α-cristobalite SiO2(101) with 4.9 single silanols per nm², reaction O-Mn(C5H5)* + HCOOH → O-Mn(O2CH)* + CpH (co-reactant's ligand exchange; following O-H* + MnCp2 → O-Mn(C5H5)* + CpH; the grafted Mn is bonded to one O and one OH of the surface), 1.63 nm² cell
functional: r2SCAN+rVV10
remark: not checked against measurements; the reference surface isn't in its lowest form; the reference surface relaxed to a lower form; the surface rearranged as it relaxed
adsorption energy before reaction (negative if bound): -1.05 eV
reaction energy (from the separated reactants to the separated products): -0.48 eV
reaction energy (from the separated reactants to the separated products, at the best site found): -0.60 eV
reaction energy (from the separated reactants to the adsorbed products, before desorption): -1.21 eV
desorption energy of the gaseous product: 0.73 eV

(110)-oriented silicon in which every top surface atom carries one H atom, etch step (*Si)(*SiH)Si(OH)2 + HF(g) → (*Si)SiF(OH)2 + *SiH2 (HF breaking the Si-Si chain bond; once the site has reacted with 1 H2O), cell area 1.25 nm²
functional: RPBE//r2SCAN+rVV10
remark: not checked against measurements
adsorption energy before reaction (negative if bound): -0.28 eV
reaction energy (from the separated reactants to the product): 0.02 eV
reaction energy (from the separated reactants to the product, at the best site found): -0.17 eV

H/Ge(001)-(2×1), reaction SiH3CH3(g) + H* → SiH2CH3* + H2(g) (exchange with a surface group; the two bonds swap partners) at a surface Ge atom, 2.56 nm² supercell
functional: ωB97M-V//r2SCAN+rVV10
remark: not checked against measurements
adsorption energy before reaction (negative if bound): -0.34 eV
reaction energy (from the separated reactants to the separated products): -0.29 eV
reaction energy (from the separated reactants to the adsorbed products, before desorption): -0.32 eV
desorption energy of the gaseous product: 0.03 eV